Relaxed structures from a DFT study of these cases:
- a regular As-As bond with added 2 F near the interface of Al2O3 on As-terminated In0.5Ga0.5As(001)
- a regular As-As bond near the interface of Al2O3 on As-terminated In0.5Ga0.5As(001)

They can include metastable forms and reference structures, such as a clean host or a free molecule. Learned potentials proposed many of the starting structures, and made any amorphous part.

A periodic cell (Al58As56F2Ga24H4In24O81), relaxed in r2SCAN:
249
Lattice="11.849 0 0 0 11.7451 0 -0.5169 -0.4714 31.2563" pbc="T T T"
As 4.206 4.649 0.101
As 1.159 0.78 0.332
H 5.303 5.686 0.292
As 8.031 7.423 0.25
As 8.13 1.92 0.378
As 10.678 4.758 0.377
As 0.714 6.406 0.466
H 10.222 11.298 0.48
As 3.505 9.286 0.584
F 9.082 8.846 0.693
In 5.814 8.557 1.49
In 5.877 2.825 1.578
In -0.023 8.712 1.608
In 11.69 2.734 1.69
Ga 2.827 11.323 1.761
Ga 8.522 0.105 1.941
Ga 2.688 5.617 1.861
Ga 9.024 5.793 1.883
As 4.22 1.284 3
As 7.437 4.31 3.142
As 7.362 10.044 3.107
As 4.234 7.1 3.168
As 10.173 1.301 3.294
As 1.483 4.05 3.285
As 10.235 7.37 3.3
As 1.465 10.026 3.346
In 11.761 5.703 4.648
In 5.783 11.583 4.582
Ga 2.925 2.673 4.678
Ga 8.74 2.811 4.664
In 5.79 5.663 4.691
Ga 2.901 8.562 4.689
Ga 8.759 8.685 4.715
In 11.732 11.522 4.769
As 7.38 1.294 6.094
As 10.122 4.268 6.121
As 7.373 7.192 6.13
As 4.231 10.106 6.115
As 1.525 1.266 6.16
As 4.234 4.158 6.161
As 1.508 7.13 6.153
As 10.094 10.106 6.214
In -0.109 2.775 7.575
Ga 2.845 5.651 7.596
Ga 8.741 5.73 7.597
In -0.117 8.598 7.628
In 5.807 8.658 7.635
Ga 2.864 11.539 7.628
Ga 8.736 11.602 7.613
In 5.819 2.719 7.654
As 10.124 1.312 9.041
As 4.19 7.141 9.044
As 4.21 1.258 9.118
As 1.465 4.234 9.075
As 7.389 4.259 9.078
As 10.098 7.165 9.098
As 1.478 10.088 9.085
As 7.394 10.143 9.097
Ga 2.828 2.764 10.534
Ga 8.775 2.787 10.509
Ga 2.827 8.579 10.534
In -0.137 11.583 10.529
In -0.174 5.663 10.559
In 5.752 5.699 10.566
Ga 8.748 8.674 10.567
In 5.816 11.569 10.626
As 1.424 1.351 11.988
As 7.419 1.384 12.019
As 4.169 4.209 12.048
As 10.114 4.171 12.05
As 1.413 7.141 11.999
As 7.346 7.195 12.002
As 4.222 10.013 11.994
As 10.128 10.145 12.033
Ga 2.829 -0.188 13.3
Ga 8.692 5.68 13.404
Ga 8.807 -0.042 13.483
Ga 2.712 5.637 13.479
In -0.146 8.63 13.501
In -0.134 2.752 13.61
In 5.832 2.813 13.559
In 5.792 8.605 13.603
As 4.165 1.224 14.787
As 1.455 10.233 14.813
As 4.04 7.081 14.928
As 10.001 7.122 14.86
As 7.449 10.253 14.883
As 1.415 4.223 15.138
As 7.343 4.399 15.055
As 10.151 1.318 15.159
Ga 2.878 8.833 16.253
Ga 8.814 8.761 16.311
In 5.655 -0.224 16.366
Ga 2.805 2.497 16.415
Ga 8.714 2.916 16.479
In 11.543 5.762 16.481
In 5.545 5.7 16.591
In -0.062 11.489 16.625
As 0.784 7.949 17.489
As 6.607 7.964 17.507
H 8.429 0.319 17.755
As 2.137 0.569 17.807
As 7.321 1.355 17.773
As 4.565 3.502 17.769
As 4.675 9.582 17.843
As 10.671 9.437 17.926
As 9.968 4.516 18.235
H 1.116 7.661 18.94
Al 2.996 3.97 19.436
O 9.597 -0.255 19.731
O 1.391 4.675 19.727
Al -0.182 3.753 19.84
O 6.859 5.917 19.823
Al 6.903 7.866 19.912
O -0.021 1.963 19.96
Al 8.613 5.73 19.982
Al 1.557 1.063 20.098
Al 7.446 1.758 20.206
O 6.918 9.641 20.185
O 4.523 0.376 20.322
O 8.756 7.506 20.407
Al 10.385 1.043 20.495
O 9.119 2.333 20.518
O 3.801 5.19 20.548
Al 8.321 10.681 20.527
O 2.729 2.517 20.658
O 6.09 2.82 20.712
Al 5.627 10.852 20.666
Al 4.493 1.991 20.768
Al 5.457 5.772 20.878
O 7.126 0.185 20.976
Al 2.106 5.872 21.022
O 5.436 7.542 21.083
O 1.125 -0.103 21.308
O 2.622 7.547 21.407
O 11.109 3.908 21.543
O 8.716 4.98 21.61
O 0.365 6.431 21.552
Al 9.82 8.263 21.679
O -0.337 8.922 21.859
O 9.092 9.883 21.9
Al 9.316 3.339 22
Al 4.131 8.342 22.019
O 4.728 10.062 22.042
O 10.481 0.71 22.266
O 6.218 5.158 22.402
Al 1.059 7.879 22.38
Al 0.607 10.431 22.406
O 4.4 2.692 22.496
Al 6.167 3.361 22.475
O 1.94 4.781 22.47
Al 0.137 5.032 22.582
O 7.777 2.572 22.654
Al 2.677 3.214 22.702
Al 7.904 5.913 22.944
O 9.258 7.192 23.01
O 1.903 9.422 23.042
Al 11.392 1.81 23.323
O 1.209 2.421 23.266
Al 9.686 10.848 23.26
O 10.095 2.985 23.629
Al 4.776 11.008 23.612
O 4.089 7.739 23.723
O 5.862 0.787 23.763
O 11.365 10.738 23.864
O 8.455 0.069 24.056
O 3.513 0.554 24.125
Al 7.44 1.522 24.052
O 1.211 7.288 24.062
O 7.065 7.073 24.232
O 6.114 3.183 24.331
O 11.364 5.216 24.252
Al 4.609 1.99 24.438
O 8.311 4.865 24.399
O 6.11 10.063 24.418
O 9.001 9.481 24.544
O 3.181 3.331 24.57
Al 8.763 7.756 24.642
Al 2.554 8.58 24.552
Al 5.374 7.186 24.795
Al 9.954 4.25 24.866
O 3.737 9.999 24.872
O -0.054 1.4 25.001
Al 7.682 10.505 25.028
Al 1.474 2.428 25.161
Al 6.7 4.632 25.186
O 5.117 5.476 25.297
Al 0.799 6.023 25.28
Al -0.188 -0.268 25.455
Al 2.98 -0.25 25.669
Al 3.562 4.645 25.748
O 7.816 1.635 25.876
O 2.48 5.964 25.877
O 1.329 10.791 25.946
O 9.483 7.071 26.031
Al 5.277 9.873 26.035
O 0.859 3.796 26.087
O 2.408 1.364 26.266
O 4.88 2.098 26.286
O 5.326 8.101 26.312
O 2.188 8.492 26.297
O 9.848 3.398 26.402
O 10.306 0.051 26.576
Al 9.454 1.634 26.661
O 7.054 10.272 26.656
Al 6.509 2.374 26.835
O 6.898 4.101 26.818
O 0.285 6.726 26.837
O 4.381 11.193 26.89
Al 10.623 7.582 27.224
O 3.145 3.874 27.35
O 11.134 9.288 27.292
Al 1.113 9.607 27.334
Al 2.118 7.048 27.415
Al 3.443 2.096 27.527
Al 1.135 3.732 27.842
Al 5.225 7.607 28.042
Al 9.701 3.752 28.223
O 3.782 6.598 28.175
Al 10.589 10.803 28.155
Al 7.597 10.07 28.337
O 9.292 2.007 28.407
O 0.475 11.178 28.368
O 6.789 2.06 28.515
Al 6.772 4.785 28.519
O 6.566 6.546 28.494
O 1.761 2.159 28.602
O 11.367 4.148 28.59
O 8.559 5.029 28.621
O 1.764 8.506 28.642
O 8.29 8.529 28.556
Al 4.722 -0.378 28.657
O 1.641 5.394 28.655
O 4.718 9.161 28.744
O 8.94 11.199 28.698
O 5.102 4.159 28.763
Al 3.501 4.968 28.835
O 10.38 6.849 28.841
O 4.38 1.457 28.938
Al 8.44 6.858 29.02
O 6.466 11.248 29.076
Al 7.912 0.859 29.246
O 2.988 11.08 29.214
Al 1.565 0.491 29.28
Al -0.093 5.755 29.306
Al 3.097 9.293 29.533
Al 5.545 2.662 29.688
F 6.872 3.932 30.229
As 10.93 10.226 31.021

A periodic cell (Al58As56F2Ga24H4In24O81, charge +1, net moment 1 μB), relaxed in r2SCAN:
249
Lattice="11.849 0 0 0 11.7451 0 -0.5169 -0.4714 31.2563" pbc="T T T"
As 4.242 4.624 0.084
H 5.334 5.671 0.232
As 8.072 7.357 0.249
As 8.231 1.933 0.326
As 1.091 0.819 0.42
As 10.741 4.769 0.392
As 0.758 6.443 0.438
F 9.203 8.729 0.647
As 4.06 9.856 0.597
As 11.111 10.905 0.599
In 6.003 2.775 1.555
In 6.074 8.569 1.649
Ga 8.961 0.093 1.749
In 11.769 2.838 1.808
Ga 2.739 5.64 1.82
In -0.012 8.601 1.784
Ga 9.066 5.755 1.899
Ga 2.798 11.488 1.911
As 4.301 1.362 3.059
As 4.254 7.191 3.106
As 7.606 10.177 3.089
As 7.48 4.303 3.152
As 1.587 4.142 3.338
As 10.244 1.41 3.376
As 10.23 7.305 3.386
As 1.539 10.012 3.389
In 5.857 5.735 4.648
In 5.916 11.609 4.556
Ga 3.017 2.746 4.731
Ga 8.796 2.86 4.731
In -0.018 5.723 4.733
Ga 3.005 8.622 4.754
Ga 8.825 8.753 4.752
In -0.042 11.591 4.788
As 7.436 1.334 6.124
As 7.423 7.244 6.129
As 4.349 10.167 6.124
As 1.608 1.315 6.177
As 4.317 4.255 6.17
As 10.177 4.303 6.183
As 1.583 7.189 6.183
As 10.186 10.153 6.234
Ga 8.801 -0.106 7.632
In -0.05 2.795 7.614
Ga 2.909 5.705 7.629
Ga 8.791 5.782 7.622
Ga 2.947 11.585 7.64
In 5.88 2.778 7.669
In -0.046 8.648 7.668
In 5.871 8.69 7.667
As 4.269 1.315 9.126
As 10.177 1.342 9.068
As 1.522 4.276 9.086
As 7.444 4.307 9.097
As 4.248 7.186 9.071
As 10.149 7.214 9.113
As 1.553 10.142 9.1
As 7.456 10.181 9.111
Ga 8.821 2.824 10.528
In -0.085 -0.134 10.551
In 5.868 -0.136 10.633
Ga 2.874 2.803 10.552
In -0.131 5.696 10.569
In 5.799 5.732 10.592
Ga 2.879 8.621 10.556
Ga 8.799 8.713 10.59
As 1.466 1.391 11.999
As 7.461 1.42 12.03
As 1.453 7.179 12.002
As 7.392 7.232 12.014
As 4.271 10.054 12.003
As 4.207 4.244 12.062
As 10.155 4.209 12.061
As 10.175 10.177 12.051
Ga 2.863 -0.158 13.306
Ga 8.726 5.711 13.419
Ga 8.842 -0.013 13.494
Ga 2.74 5.669 13.486
In -0.112 8.649 13.519
In -0.104 2.781 13.621
In 5.862 2.838 13.571
In 5.83 8.633 13.615
As 4.188 1.251 14.791
As 1.488 10.259 14.815
As 4.067 7.112 14.93
As 10.032 7.148 14.877
As 7.482 10.278 14.892
As 1.44 4.256 15.142
As 7.365 4.428 15.059
As 10.176 1.346 15.164
Ga 8.841 8.787 16.328
Ga 2.898 8.854 16.261
In 5.671 -0.206 16.359
Ga 2.818 2.523 16.41
Ga 8.728 2.939 16.479
In 11.563 5.779 16.5
In -0.043 -0.239 16.62
In 5.557 5.718 16.595
As 0.811 7.967 17.497
As 6.623 7.981 17.507
H 8.433 0.341 17.749
As 2.15 0.593 17.801
As 7.324 1.375 17.756
As 4.567 3.519 17.774
As 4.698 9.606 17.847
As 10.7 9.459 17.941
As 9.96 4.518 18.226
H 1.157 7.696 18.948
Al 2.965 3.954 19.42
O 9.549 -0.287 19.726
O 1.356 4.65 19.719
Al -0.212 3.719 19.83
O 6.826 5.898 19.815
Al 6.871 7.842 19.912
O -0.055 1.927 19.951
Al 8.583 5.71 19.966
Al 1.53 1.036 20.09
Al 7.404 1.739 20.189
O 6.876 9.608 20.21
O 4.459 0.348 20.332
O 8.727 7.482 20.398
Al 10.344 1.012 20.479
O 9.081 2.305 20.505
O 3.76 5.17 20.545
Al 8.271 10.658 20.529
Al 5.568 10.818 20.647
O 2.693 2.507 20.664
O 6.046 2.798 20.702
Al 4.454 1.965 20.761
Al 5.418 5.746 20.865
O 7.07 0.165 20.952
Al 2.066 5.852 21.013
O 5.397 7.513 21.082
O 1.103 -0.137 21.296
O 2.578 7.522 21.418
O 11.075 3.867 21.536
O 0.321 6.406 21.546
O 8.679 4.954 21.594
Al 9.785 8.237 21.669
O 11.477 8.888 21.859
O 9.058 9.857 21.894
Al 9.271 3.311 21.981
Al 4.092 8.307 22.022
O 4.671 10.03 22.039
O 10.446 0.681 22.253
O 6.176 5.132 22.393
Al 1.016 7.839 22.399
Al 0.579 10.393 22.384
O 4.362 2.659 22.495
Al 6.123 3.337 22.462
O 1.901 4.761 22.463
O 7.729 2.542 22.637
Al 0.097 5.003 22.566
Al 2.638 3.19 22.656
Al 7.858 5.889 22.922
O 9.211 7.166 22.999
O 1.848 9.383 23.071
O 1.177 2.401 23.239
Al 9.653 10.828 23.244
Al 11.358 1.802 23.288
O 10.044 2.953 23.612
Al 4.714 10.974 23.604
O 4.046 7.71 23.733
O 5.805 0.75 23.757
O 11.336 10.71 23.843
O 8.4 0.031 24.029
Al 7.386 1.483 24.021
O 3.457 0.518 24.131
O 1.181 7.228 24.081
O 11.319 5.184 24.231
O 7.018 7.043 24.228
O 6.066 3.151 24.321
Al 4.556 1.961 24.42
O 8.263 4.837 24.371
O 6.048 10.026 24.414
O 8.96 9.449 24.547
O 3.136 3.307 24.561
Al 8.715 7.724 24.629
Al 2.507 8.527 24.569
Al 9.903 4.235 24.828
Al 5.332 7.155 24.797
O 3.674 9.965 24.892
O -0.082 1.396 24.975
Al 7.629 10.468 25.005
Al 1.448 2.423 25.129
Al 6.66 4.603 25.164
O 5.078 5.443 25.307
Al 0.773 5.929 25.286
Al -0.203 -0.274 25.399
Al 2.929 -0.277 25.68
O 7.764 1.608 25.841
Al 3.531 4.601 25.755
O 2.46 5.933 25.896
O 9.423 7.014 26.016
Al 5.225 9.847 26.031
O 1.266 10.789 26.023
O 0.827 3.805 26.057
O 2.351 1.347 26.256
O 4.823 2.077 26.28
O 5.277 8.074 26.318
O 2.124 8.463 26.328
O 9.811 3.385 26.363
O 10.243 0.034 26.475
Al 9.403 1.63 26.589
O 7.011 10.249 26.645
Al 6.46 2.346 26.806
O 6.877 4.067 26.795
O 0.244 6.666 26.835
O 4.335 11.169 26.899
Al 10.577 7.52 27.19
O 11.063 9.236 27.24
O 3.072 3.823 27.364
Al 2.069 6.994 27.418
Al 1.036 9.552 27.354
Al 3.389 2.049 27.525
Al 1.09 3.695 27.827
Al 5.177 7.569 28.038
Al 10.481 10.786 27.967
Al 9.657 3.72 28.177
O 3.731 6.571 28.198
O 9.252 1.966 28.342
Al 7.541 10.036 28.329
O 6.738 2.014 28.486
Al 6.734 4.754 28.487
O 6.525 6.514 28.487
O 0.295 11.092 28.471
O 1.665 2.091 28.599
O 11.317 4.116 28.567
O 8.522 4.992 28.606
O 8.23 8.499 28.56
Al 4.667 -0.4 28.662
O 5.062 4.125 28.707
O 1.594 5.356 28.655
O 1.689 8.456 28.688
O 4.648 9.122 28.747
O 8.918 11.143 28.687
Al 3.459 4.929 28.838
O 10.331 6.822 28.823
O 4.322 1.422 28.949
Al 8.397 6.822 28.994
O 6.42 11.213 29.072
Al 7.891 0.839 29.218
O 2.878 11.044 29.176
Al 1.432 0.434 29.282
Al -0.146 5.724 29.284
Al 3.031 9.264 29.505
Al 5.502 2.642 29.651
F 6.821 3.903 30.193
H 10.316 10.103 30.413

A periodic cell (Al58As56F2Ga24H4In24O81, charge +2), relaxed in r2SCAN:
249
Lattice="11.849 0 0 0 11.7451 0 -0.5169 -0.4714 31.2563" pbc="T T T"
As 4.253 4.623 0.097
As 8.083 7.368 0.24
As 8.23 1.915 0.335
H 5.349 5.663 0.261
As 1.114 0.782 0.442
As 10.726 4.746 0.392
As 0.753 6.412 0.437
As 11.118 10.878 0.612
F 9.215 8.725 0.674
As 3.68 9.415 0.655
In 5.981 2.754 1.531
In 6.02 8.669 1.485
Ga 8.97 0.073 1.749
In 11.774 2.808 1.794
Ga 2.74 5.637 1.818
In 0.035 8.582 1.783
Ga 9.056 5.746 1.893
Ga 2.82 11.358 1.876
As 4.284 1.305 3.015
As 7.461 4.293 3.135
As 4.263 7.206 3.074
As 7.581 10.156 3.053
As 1.585 4.121 3.325
As 10.234 1.41 3.379
As 10.232 7.296 3.371
As 1.504 10.016 3.444
In 5.905 11.591 4.526
In 5.851 5.731 4.636
Ga 3.008 2.704 4.695
Ga 8.777 2.857 4.724
In -0.024 5.701 4.712
Ga 2.994 8.584 4.745
Ga 8.809 8.735 4.721
In -0.073 11.589 4.81
As 7.415 1.321 6.107
As 4.3 4.239 6.136
As 7.413 7.229 6.117
As 4.334 10.154 6.106
As 1.598 1.309 6.176
As 10.16 4.299 6.175
As 1.568 7.163 6.182
As 10.143 10.145 6.23
Ga 8.776 -0.116 7.634
In -0.055 2.792 7.606
Ga 2.903 5.678 7.627
Ga 8.784 5.769 7.629
In -0.066 8.637 7.643
Ga 2.94 11.568 7.633
In 5.873 2.77 7.655
In 5.862 8.681 7.652
As 4.248 1.322 9.11
As 10.156 1.347 9.053
As 1.504 4.271 9.086
As 7.42 4.303 9.089
As 4.231 7.185 9.054
As 10.132 7.22 9.106
As 1.528 10.135 9.08
As 7.428 10.177 9.107
In -0.097 -0.136 10.543
Ga 8.809 2.819 10.534
Ga 2.859 8.616 10.549
In 5.856 -0.131 10.632
Ga 2.86 2.795 10.563
In -0.143 5.7 10.569
In 5.785 5.736 10.594
Ga 8.782 8.712 10.594
As 1.438 1.395 11.996
As 7.439 1.427 12.025
As 1.431 7.191 11.996
As 7.371 7.24 12.012
As 4.243 10.066 11.982
As 10.151 10.191 12.039
As 10.134 4.223 12.051
As 4.185 4.254 12.055
Ga 2.845 -0.157 13.311
Ga 8.707 5.716 13.429
Ga 8.828 -0.005 13.508
Ga 2.719 5.676 13.492
In -0.134 8.659 13.523
In -0.125 2.792 13.625
In 5.851 2.849 13.579
In 5.813 8.651 13.613
As 4.169 1.264 14.779
As 1.462 10.269 14.809
As 4.045 7.134 14.912
As 10.006 7.166 14.874
As 7.454 10.298 14.891
As 1.414 4.276 15.136
As 7.35 4.438 15.062
As 10.157 1.361 15.165
Ga 8.811 8.801 16.331
Ga 2.88 8.868 16.259
In 5.649 -0.181 16.379
Ga 2.803 2.542 16.4
Ga 8.714 2.953 16.503
In 11.542 5.798 16.508
In -0.057 -0.225 16.627
In 5.536 5.74 16.59
As 0.794 7.984 17.492
As 6.603 7.994 17.504
As 4.557 3.544 17.743
H 8.41 0.348 17.754
As 2.144 0.609 17.786
As 7.308 1.391 17.776
As 4.675 9.611 17.839
As 10.679 9.476 17.938
As 9.961 4.523 18.228
H 1.14 7.717 18.943
Al 2.979 3.957 19.427
O 9.559 -0.271 19.717
O 1.369 4.656 19.716
Al -0.198 3.729 19.835
O 6.829 5.911 19.806
O -0.044 1.938 19.944
Al 6.877 7.856 19.915
Al 8.584 5.722 19.971
Al 1.539 1.048 20.088
Al 7.411 1.755 20.221
O 6.884 9.627 20.195
O 4.48 0.345 20.323
O 8.732 7.494 20.393
Al 10.355 1.025 20.479
O 9.093 2.321 20.501
O 3.774 5.175 20.541
Al 8.287 10.669 20.525
O 2.712 2.502 20.642
O 6.034 2.805 20.704
Al 5.593 10.832 20.678
Al 4.455 1.951 20.792
Al 5.427 5.758 20.866
O 7.09 0.174 20.971
Al 2.079 5.857 21.014
O 5.407 7.527 21.08
O 1.114 -0.134 21.282
O 2.593 7.527 21.415
O 11.084 3.88 21.537
O 0.335 6.41 21.543
O 8.684 4.965 21.594
Al 9.795 8.244 21.669
O -0.36 8.894 21.85
O 9.07 9.865 21.888
Al 9.282 3.324 21.983
Al 4.102 8.315 22.028
O 4.689 10.038 22.049
O 10.458 0.693 22.25
O 6.183 5.142 22.391
Al 1.028 7.846 22.394
Al 0.592 10.4 22.378
O 4.362 2.662 22.506
Al 6.125 3.349 22.468
O 1.914 4.768 22.464
O 7.732 2.548 22.621
Al 0.11 5.013 22.571
Al 2.649 3.206 22.698
Al 7.865 5.898 22.929
O 9.22 7.174 22.997
O 1.866 9.39 23.061
Al 9.662 10.829 23.245
Al 11.364 1.809 23.296
O 1.184 2.407 23.25
O 10.05 2.963 23.614
Al 4.728 10.979 23.617
O 4.059 7.715 23.735
O 5.818 0.758 23.751
O 11.349 10.715 23.836
O 8.414 0.039 24.026
Al 7.399 1.491 24.016
O 3.471 0.522 24.141
O 1.189 7.239 24.076
O 11.336 5.187 24.239
O 7.029 7.052 24.231
O 6.078 3.158 24.322
Al 4.571 1.962 24.432
O 8.271 4.842 24.373
O 6.064 10.038 24.424
O 8.973 9.458 24.544
O 3.147 3.31 24.574
Al 8.727 7.733 24.631
Al 2.521 8.537 24.563
Al 9.914 4.244 24.835
Al 5.343 7.162 24.807
O 3.689 9.97 24.894
O -0.079 1.395 24.98
Al 7.646 10.479 25.012
Al 1.451 2.417 25.148
Al 6.67 4.608 25.173
O 5.089 5.449 25.313
Al 0.781 5.953 25.289
Al -0.195 -0.278 25.398
Al 2.941 -0.277 25.688
O 7.782 1.615 25.836
Al 3.541 4.606 25.767
O 2.465 5.932 25.898
O 9.442 7.019 26.012
Al 5.241 9.853 26.04
O 1.277 10.788 26.019
O 0.835 3.79 26.079
O 2.364 1.344 26.267
O 4.841 2.071 26.285
O 5.293 8.082 26.329
O 2.136 8.463 26.314
O 9.823 3.391 26.368
O 10.254 0.033 26.478
Al 9.422 1.634 26.588
O 7.03 10.26 26.652
Al 6.479 2.345 26.807
O 6.886 4.069 26.802
O 0.255 6.671 26.848
O 4.339 11.162 26.915
Al 10.586 7.53 27.193
O 11.078 9.242 27.239
Al 1.054 9.551 27.349
O 3.092 3.82 27.372
Al 2.09 7.005 27.418
Al 3.407 2.043 27.534
Al 1.106 3.685 27.842
Al 10.505 10.792 27.972
Al 5.194 7.578 28.053
Al 9.673 3.721 28.182
O 3.75 6.572 28.196
O 9.27 1.965 28.344
Al 7.564 10.038 28.334
O 6.76 2.013 28.486
Al 6.748 4.756 28.495
O 6.538 6.516 28.502
O 0.321 11.092 28.475
O 1.689 2.085 28.618
O 11.332 4.117 28.579
O 8.536 4.992 28.613
O 8.25 8.498 28.556
Al 4.683 -0.421 28.68
O 5.078 4.127 28.723
O 1.615 5.352 28.664
O 1.71 8.458 28.67
O 8.943 11.142 28.699
Al 3.475 4.933 28.838
O 10.345 6.826 28.826
O 4.669 9.13 28.772
O 4.344 1.415 28.954
Al 8.415 6.823 28.997
O 6.443 11.213 29.083
Al 7.912 0.839 29.215
O 2.908 11.037 29.23
Al 1.46 0.423 29.298
Al -0.122 5.734 29.265
Al 3.044 9.248 29.537
Al 5.521 2.635 29.645
F 6.838 3.888 30.203
H 10.302 10.091 30.427
